DFT results

According to DFT-HSE06, rock-salt PbSe (Fm-3m, no. 225) has a calculated largest gap near E$_F$ of 0.750 eV and a calculated HOMO-LUMO gap of 0.750 eV. In experiments on PbSe (Fm-3m), the band gap is 0.27 eV (approximate).